rutile F₂Mn (space group P4₂/mnm, No. 136), Se incorporated on the F sublattice (Se_F), 1 out of 16; GGA-PBEsol (remark: doubtful); computed widest gap in the density of states around EF 1.500 eV; vs observed: undoped F2Mn (rutile, P42/mnm): band gap 9.0 eV
trigonal Mo₂SSe₃ (space group P3m1, No. 156), Bi incorporated on the Mo sublattice (Bi_Mo) (next to 6 Se), 1 out of 8; PBE0 (remark: doubtful: the moment doesn't fit the electron count, so bands are partly filled on this k-mesh); M_tot per cell 0.500 μ_B; maximum spin magnetic moment on a single atom 0.132 μ_B
Heusler Co2MnGa (space group Fm-3m), (110) surface, 8.1 Å film; GGA-PBE (remark: doubtful); spin polarization near EF -2.17 %
orthorhombic HgMg₂S₂Se₂Zn (space group Amm2, No. 38); MACE-MPA-0 (machine-learned potential); energy relative to the composition-weighted average of HgZn₃S₂Se₂ and HgMg₃S₂Se₂ in their Amm2 forms 13.61 meV atom⁻¹
Zn2Ga3AlO8 (space group R-3m), neutral Zn vacancy, 28-atom cell, from the pure elements; GGA-PBEsol; E_f 6.48 eV
cubic Hf₃N₄Ti (space group Pm3̄m, No. 221), neutral Hf antisite on the Ti site (Hf_Ti), periodic cell with 32 atoms; r²SCAN; average DOS within approximately ±0.4 eV of the Fermi level 0.318 states/eV per atom
tetragonal Co₂HfSi₂ (space group I4/mmm, No. 139), (100) surface, film thickness 5.5 Å; SCAN (remark: doubtful: it includes the strain energy of another functional's geometry); surface energy σ 2.88 J/m²
trigonal CdHgSTe (space group P3m1, No. 156); RPBE; cell volume per atom 32.9 Å3/atom
Bi2Se3, Cl substituting for Se (6-fold site) in a sheet, under +1% of biaxial strain in its plane, 8.33% Cl; GGA-PBE; out-of-plane distance between the outermost atoms 6.957 Å; ⟨dNN⟩ (dopant site, 6-fold coordination) 3.162 Å; relative change in area per atom 0.000 %
AlMnY, (100) thin film, thickness: approx. 10 Å, indexing: ordered cell; GGA-PBEsol; work function 3.69 eV
HSi₃, two-dimensional crystal; PBE+D3; E_vac − E_VBM 4.63 eV
tetragonal GeO₈Si₃ (space group P4̄m2, No. 115); MACE-MPA-0 (machine-learned potential); cell volume per atom 18.2 Å3/atom
InGaSeTe, neutral Te-on-Se antisite in a sheet, 36-atom cell, from the pure elements; SevenNet-l3i5 (machine-learned potential); E_f 0.35 eV
wurtzite CdSe, (101̄0) surface, film thickness 14.9 Å; HSE06@PBE; computed smallest direct gap 1.824 eV; vs observed: bulk CdSe (P63mc): band gap 1.7 eV (300 K)
hexagonal Co₃Si (space group P6₃/mmc, No. 194), (0001) surface, film thickness 7.8 Å; WC (remark: doubtful: it includes the strain energy of another functional's geometry); surface energy σ 2.52 J/m²
orthorhombic GePt₂Si (space group Pmc2₁, No. 26), Fe incorporated on the Pt sublattice (Fe_Pt) (next to 4 Ge, 4 Pt and 2 Si), 1 out of 16; GGA-PBEsol; average DOS within approximately ±0.4 eV of the Fermi level 0.271 states/eV per atom
Si3Ge5 (space group P-43m), Bi substituting for Ge (next to 4 Ge), 1 in 20; GGA-PBEsol; ΔE_sub 1.37 eV
orthorhombic Al₂GaSb₃ (space group Imm2, No. 44), (010) surface, film thickness 19.8 Å; HSE06@PBE; E_vac − E_VBM 5.00 eV
tetragonal MnNiO₂ (space group P4/mmm, No. 123), (110) surface, film thickness 6.5 Å; DFT-LDA (remark: not the ground state; doubtful: it includes the strain energy of another functional's geometry); surface energy σ 1.10 J/m²
NbW2MoSe8 (space group P-6m2); rev-vdW-DF2; average DOS within approximately ±0.4 eV of the Fermi level 0.217 states/eV per atom
tetragonal O₃SrTi (space group I4/mcm, No. 140), (100) surface, film thickness 8.2 Å; MACE-MPA-0 (machine-learned potential) (remark: doubtful: the cells may differ in a second way, such as a distortion that only some of them made, so their differences needn't come from the stated change); surface energy σ 0.96 J/m²
orthorhombic MgO₆Sn₅ (space group Pmm2, No. 25); PBEsol+D3 (remark: doubtful: the gap is so narrow that the bands may be crossed or inverted); computed energy gap 0.06 eV
trigonal AlGa₂P₃ (space group P3m1, No. 156), (112̄0) surface, film thickness 3.9 Å; HSE06@PBE; computed smallest direct gap 2.896 eV
orthorhombic Al₂Ni (space group Immm, No. 71), (001) surface, film thickness 16.0 Å; r²SCAN; average DOS within approximately ±0.2 eV of the Fermi level 0.438 states/eV per atom